{"compound": "ordered Al1.75In0.25O3", "space_group": "Pm", "method": "DFT-LDA", "electron effective mass [m_e]": 0.41}
{"compound": "LaCuSnS3", "space_group": "P21/m", "method": "r2SCAN meta-GGA", "remark": "doubtful: it relaxed to a cell whose proportions differ from the given one's by over 8%", "volume [Å³/atom]": 24.8}
{"compound": "Ca2RhCuGa", "space_group": "Imm2", "system": "at 2 GPa", "method": "r2SCAN meta-GGA", "lattice constant a [Å]": 4.147, "lattice constant b [Å]": 8.882, "lattice constant c [Å]": 5.411, "density [g/cm³]": 5.272, "mean distance to the nearest neighbour [Å]": 2.695, "shortest distance from Ca to its first shell of neighbours [Å]": 3.016}
{"compound": "ordered Ba0.5Sr0.5Ga2O4", "space_group": "P-31m", "method": "DFT (PBEsol)", "formation energy [eV/atom]": -2.28}
{"compound": "Zn2SiO4 phase III", "system": "+3% shear strain between [001] and [010]", "method": "DD-RSH-CAM", "calculated band gap [eV]": 7.08, "measured": "unstrained Zn2SiO4 (willemite, R-3): band gap = 5.4 eV"}
{"compound": "Hf4Sb3AsBi4", "space_group": "I4mm", "method": "PET-OMat-S (machine-learned potential)", "volume [Å³/atom]": 25.9}
{"compound": "ZrMn4Cu", "space_group": "F-43m", "method": "SevenNet-l3i5 (machine-learned potential)", "Poisson's ratio (Hill average)": 0.365, "longitudinal speed of sound in a polycrystal [km/s]": 5.816, "transverse speed of sound in a polycrystal [km/s]": 2.685, "elastic Debye temperature [K]": 387.4}
{"compound": "Ca2O5I", "space_group": "C2", "method": "r2SCAN meta-GGA", "remark": "without LO-TO splitting", "highest zone-center phonon [cm-1]": 671}
{"compound": "Ca2AlTaO6", "space_group": "Fm-3m", "method": "HSE06 hybrid DFT", "calculated band gap [eV]": 5.19}
{"compound": "Al3As2Sb", "space_group": "I-4m2", "system": "-1.5% biaxial strain in the (001) plane", "method": "r2SCAN meta-GGA", "volume [Å³/atom]": 24.6}
{"compound": "Sn3TaC", "space_group": "Pm-3m", "method": "HISS", "remark": "without LO-TO splitting", "highest zone-center phonon [cm-1]": 401}
{"compound": "Pd3CuAg2O6", "space_group": "P2/m", "method": "DFT-LDA", "formation energy [eV/atom]": -0.68}
{"compound": "Ba2ZnGe", "space_group": "Fm-3m", "method": "MS1", "formation energy [eV/atom]": -0.35}
{"compound": "RbTaSe2", "space_group": "P-6m2", "method": "DFT (PBEsol)", "elastic Debye temperature [K]": 260.4}
{"compound": "ZrV2Al2", "space_group": "P4/mbm", "method": "DFT (PBEsol)", "resistivity at 300 K [μΩ cm]": 42.8}
{"compound": "GaAl2P3", "space_group": "P3m1", "system": "-2.4% biaxial strain in the (0001) plane", "method": "DFT (PBEsol)", "energy relative to the unstrained cell [meV/atom]": 14.68, "mean in-plane stress, positive in tension [GPa]": -4.895}
{"compound": "ordered Mg0.75Zn0.25S", "space_group": "P4/mmm", "method": "LAK", "volume [Å³/atom]": 17.5}
{"compound": "ordered V2Te0.25Se0.75", "space_group": "I4mm", "method": "rVV10", "bulk modulus [GPa]": 70}
{"compound": "ordered MgS0.25Se0.5Te0.25", "space_group": "P-4m2", "system": "+0.8% uniaxial strain along [110]", "method": "DFT (PBEsol)", "static dielectric constant": 7.5}
{"compound": "In3GaAl2As6", "space_group": "P-4m2", "method": "DFT (PBEsol)", "formation energy [eV/atom]": -0.28}
{"compound": "Cd5ZnSe3Te3", "space_group": "P3m1", "method": "Hartree-Fock", "calculated band gap [eV]": 6.87}
{"compound": "ordered InTe0.5Se0.5", "space_group": "R3m", "method": "MACE-MPA-0+D3(BJ) (machine-learned potential)", "lowest optical phonon at the zone centre (negative if imaginary) [cm⁻¹]": 37.02}
{"compound": "TaIrSi", "space_group": "F-43m", "method": "TPSS", "hole mass (harmonic mean over directions) [m_e]": 0.696}
{"compound": "ordered Cs0.25Rb0.25K0.5Cl", "space_group": "P2/m", "method": "r2SCAN meta-GGA", "lattice constant a [Å]": 8.008, "lattice constant b [Å]": 4.613, "lattice constant c [Å]": 8.076, "density [g/cm³]": 2.584, "mean distance to the nearest neighbour [Å]": 3.215, "β of the conventional cell [°]": 109.2}
{"compound": "MgNi", "space_group": "R-3m", "method": "PBEsol+DMFT", "largest lasting moment of a d shell in the paramagnet [μB]": 0.121, "largest instantaneous moment of a d shell [μB]": 0.920, "mass enhancement of the quasiparticles": 1.407}
{"compound": "Ag2Al7", "space_group": "P-31m", "method": "EAM (force field)", "shear modulus (Hill average) [GPa]": 27.49, "Young's modulus (Hill average) [GPa]": 75.18, "elastic constant C11 [GPa]": 134.5, "elastic constant C12 [GPa]": 77.03, "elastic constant C13 [GPa]": 72.29, "elastic constant C33 [GPa]": 138.0}
{"compound": "Sr2Pt3Sn", "space_group": "R-3m", "method": "r2SCAN meta-GGA", "resistivity from phonons at 300 K (in the basal plane) [μΩ cm]": 29.91, "resistivity from phonons at 300 K (along c) [μΩ cm]": 12.29, "electron-phonon coupling constant λ": 0.451, "electrons' mean free path at 300 K [nm]": 6.898}
{"compound": "SrPb5Te6", "space_group": "C2/m", "system": "on the lattice of SrCa5Te6", "method": "HSE06 hybrid DFT", "calculated smallest direct gap [eV]": 1.446}
{"compound": "TaIrAu", "space_group": "Imm2", "method": "HSE06 hybrid DFT", "formation energy [eV/atom]": -0.41}
{"compound": "TiCu2", "space_group": "P6/mmm", "method": "DFT (PBEsol)", "volume [Å³/atom]": 12.8}
{"compound": "InGaZnO4", "space_group": "R3m", "system": "+1% biaxial strain in the (0001) plane", "method": "vdW-DF-C09", "energy relative to the unstrained cell [meV/atom]": 1.852, "mean in-plane stress, positive in tension [GPa]": 2.499}
{"compound": "ordered BeSnP0.5As1.5", "space_group": "C2", "system": "+3% biaxial strain in the (001) plane", "method": "HSE06 hybrid DFT", "calculated band gap [eV]": 1.27}